Simulation summary

Compound, Space group, Method, E_form [eV per atom]
Zr3Se4Te2, "P-3m1, no. 164", BEEF-vdW, -1.18
Li4BaAs2, "R-3m, no. 166", PET-OMAD-S (machine-learned potential), -0.84